DFT results

Within r2SCAN meta-GGA, the Ta-V-Mo compound Ta₂VMo₃ (#166) is found to have a density of 11.80 g/cm^3, an average distance from each atom to its closest neighbor of 2.736 angstrom, a cell parameter a of 5.198 angstrom, a c-axis length of 12.64 angstrom, an average distance d_avg from V to the 6 nearest atoms of 2.587 angstrom and an average distance d_avg from Mo to the 6 nearest atoms of 2.595 angstrom.
the Co-Ni-Pd compound Co₂NiPd₅ (#10) was studied in DFT (PBEsol), where its density equals 11.14 g/cm^3, its average distance from each atom to its closest neighbor equals 2.592 angstrom, its cell parameter a equals 4.604 angstrom, its b-axis length equals 2.676 angstrom, its c-axis length equals 8.723 angstrom and its interaxial angle β in the conventional cell equals 100.5 °.
Within DFT (PBEsol), In5CP3N (Cm) is found to have a density of 6.487 g/cm^3, an average distance from each atom to its closest neighbor of 2.363 angstrom, a cell parameter a of 11.29 angstrom, a b-axis length of 5.188 angstrom, a c-axis length of 8.216 angstrom and an interaxial angle β in the conventional cell of 132.5 °.
Within r2SCAN meta-GGA, Ag12Sn2BiSb (I4/mmm) is found to have a density of 9.992 g/cm^3, an average distance from each atom to its closest neighbor of 2.969 angstrom, a cell parameter a of 6.084 angstrom, a c-axis length of 16.72 angstrom, an average distance d_avg from Sb to the 12 nearest atoms of 3.023 angstrom and an average distance d_avg from Bi to the 12 nearest atoms of 3.054 angstrom.
Within DFT (PBEsol), DyY3Ni2Ge6 (P6/mmm) is found to have a density of 7.110 g/cm^3, an average distance from each atom to its closest neighbor of 2.532 angstrom, a cell parameter a of 8.136 angstrom, a c-axis length of 4.002 angstrom, an average distance d_avg from Y to the 12 nearest atoms of 3.063 angstrom and an average distance d_avg from Dy to the 12 nearest atoms of 3.155 angstrom.
NaCuCd₄In₂S₈ (#38) was studied in DFT (PBEsol), where its density equals 4.411 g/cm^3, its average distance from each atom to its closest neighbor equals 2.437 angstrom, its cell parameter a equals 8.218 angstrom, its b-axis length equals 8.187 angstrom, its c-axis length equals 11.44 angstrom and its average distance d_avg from Na to the 4 nearest atoms equals 2.611 angstrom.
MgCd7Si4 (P-43m) was studied in r2SCAN meta-GGA, where its density equals 5.852 g/cm^3, its average distance from each atom to its closest neighbor equals 2.762 angstrom, its cell parameter a equals 6.399 angstrom, its average distance d_avg from Mg to the 4 nearest atoms equals 2.744 angstrom and its average distance d_avg from Cd to the 4 nearest atoms equals 2.775 angstrom.
Within r2SCAN+D3(BJ), Bi₃SbAs₄Se₄ (#8) is found to have a density of 6.902 g/cm^3, an average distance from each atom to its closest neighbor of 2.642 angstrom, a cell parameter a of 20.88 angstrom, a b-axis length of 5.639 angstrom, a c-axis length of 5.789 angstrom and an interaxial angle β in the conventional cell of 105.6 °.
Within r2SCAN meta-GGA, the Hf-Ti-Ta-Cr compound HfTiTa₂Cr₂ (#12) is found to have a density of 11.87 g/cm^3, an average distance from each atom to its closest neighbor of 2.659 angstrom, an average distance d_avg from Ti to the 12 nearest atoms of 2.802 angstrom and an average distance d_avg from Hf to the 12 nearest atoms of 2.805 angstrom.
the molybdenum tungsten oxide MoWO₆ (#99) was studied in r2SCAN meta-GGA, where its density equals 5.544 g/cm^3, its average distance from each atom to its closest neighbor equals 1.811 angstrom, its cell parameter a equals 5.296 angstrom, its c-axis length equals 4.013 angstrom, its average distance d_avg from W to the 6 nearest atoms equals 1.936 angstrom and its average distance d_avg from Mo to the 6 nearest atoms equals 1.931 angstrom.
Within HSE06 hybrid DFT, HZO (HfZrO₄) (#125) is found to have a density of 8.404 g/cm^3, an average distance from each atom to its closest neighbor of 2.074 angstrom, a cell parameter a of 5.101 angstrom, a c-axis length of 5.069 angstrom, an average distance d_avg from Zr to the 4 nearest atoms of 2.049 angstrom and an average distance d_avg from Hf to the 4 nearest atoms of 2.197 angstrom.
Within HSE06 hybrid DFT, InAl₄AsPSb₃ (#8) is found to have a density of 4.288 g/cm^3, an average distance from each atom to its closest neighbor of 2.535 angstrom, a cell parameter a of 13.99 angstrom, a b-axis length of 4.239 angstrom, a c-axis length of 10.40 angstrom and an interaxial angle β in the conventional cell of 119.4 °.
K₂Sr₂Ge₂O₇ (#147) was studied in r2SCAN meta-GGA, where its density equals 3.622 g/cm^3, its average distance from each atom to its closest neighbor equals 1.983 angstrom, its cell parameter a equals 5.812 angstrom, its c-axis length equals 8.005 angstrom and its average distance d_avg from Sr to the 3 nearest atoms equals 2.340 angstrom.
Within r2SCAN meta-GGA, InGa₂Al₃Sb₄P₂ (#1) is found to have a density of 4.573 g/cm^3, an average distance from each atom to its closest neighbor of 2.493 angstrom, a cell parameter a of 7.299 angstrom, a b-axis length of 7.301 angstrom, a c-axis length of 8.090 angstrom and an average distance d_avg from Sb to the 4 nearest atoms of 2.681 angstrom.
Hf₂TeS₃ (#164) was studied in r2SCAN+D3(BJ), where its density equals 6.432 g/cm^3, its average distance from each atom to its closest neighbor equals 2.599 angstrom, its cell parameter a equals 7.400 angstrom, its c-axis length equals 6.323 angstrom, its average distance d_avg from S to the 3 nearest atoms equals 2.549 angstrom and its average distance d_avg from Te to the 3 nearest atoms equals 2.861 angstrom.
the Ba-Sr-Ca-Mg compound Ba₆Sr₅CaMg₄ (#12) was studied in r2SCAN meta-GGA, where its density equals 2.932 g/cm^3, its average distance from each atom to its closest neighbor equals 3.802 angstrom, its cell parameter a equals 8.496 angstrom, its b-axis length equals 21.96 angstrom, its c-axis length equals 8.496 angstrom and its interaxial angle β in the conventional cell equals 90.13 °.
Within HSE06 hybrid DFT, the strontium aluminum gallium arsenide Sr₆AlGa₃As₈ (#1) is found to have a density of 4.634 g/cm^3, an average distance from each atom to its closest neighbor of 2.684 angstrom, a cell parameter a of 6.834 angstrom, a b-axis length of 8.584 angstrom, a c-axis length of 8.586 angstrom and an average distance d_avg from Ga to the 4 nearest atoms of 2.511 angstrom.
the Mn-Co-Ru compound MnCo₃Ru₂ (#38) was studied in DFT (PBEsol), where its density equals 10.75 g/cm^3, its average distance from each atom to its closest neighbor equals 2.457 angstrom, its cell parameter a equals 3.992 angstrom, its b-axis length equals 2.547 angstrom, its c-axis length equals 13.18 angstrom and its average distance d_avg from Ru to the 12 nearest atoms equals 2.521 angstrom.
the Ca-Sr-Zn-Bi compound CaSrZnBi₂ (#36) was studied in HSE06 hybrid DFT, where its density equals 6.223 g/cm^3, its average distance from each atom to its closest neighbor equals 3.020 angstrom, its cell parameter a equals 4.703 angstrom, its b-axis length equals 17.10 angstrom, its c-axis length equals 8.108 angstrom and its average distance d_avg from Ca to the 5 nearest atoms equals 3.269 angstrom.
Within r2SCAN meta-GGA, the calcium lanthanum yttrium carbide Ca₃LaY₄C₁₆ (#107) is found to have a density of 3.735 g/cm^3, an average distance from each atom to its closest neighbor of 1.686 angstrom, a cell parameter a of 5.330 angstrom, a c-axis length of 25.26 angstrom, an average distance d_avg from La to the 10 nearest atoms of 2.719 angstrom and an average distance d_avg from Ca to the 10 nearest atoms of 2.705 angstrom.
In₅SbP₂S₃ (#25) was studied in HSE06 hybrid DFT, where its density equals 4.521 g/cm^3, its average distance from each atom to its closest neighbor equals 2.509 angstrom, its cell parameter a equals 4.188 angstrom, its b-axis length equals 12.39 angstrom, its c-axis length equals 6.043 angstrom and its average distance d_avg from Sb to the 4 nearest atoms equals 2.770 angstrom.
La₃LuCr₄C₂Si₄ (#38) was studied in r2SCAN meta-GGA, where its density equals 6.234 g/cm^3, its average distance from each atom to its closest neighbor equals 2.279 angstrom, its cell parameter a equals 5.626 angstrom, its b-axis length equals 5.630 angstrom, its c-axis length equals 15.74 angstrom and its mean nearest-neighbor distance d_NN(La) equals 2.578 angstrom.
Within HSE06 hybrid DFT, Sr₂LiAgTe₂F₂ (#115) is found to have a density of 5.360 g/cm^3, an average distance from each atom to its closest neighbor of 2.682 angstrom, an average distance d_avg from Li to the 8 nearest atoms of 2.948 angstrom and an average distance d_avg from Ag to the 8 nearest atoms of 2.948 angstrom.
the Sr-Ca-Au-Ag compound SrCaAu₃Ag (#5) was studied in r2SCAN meta-GGA, where its density equals 9.454 g/cm^3, its average distance from each atom to its closest neighbor equals 2.887 angstrom, its cell parameter a equals 9.535 angstrom, its b-axis length equals 7.515 angstrom, its c-axis length equals 9.300 angstrom and its interaxial angle β in the conventional cell equals 119.4 °.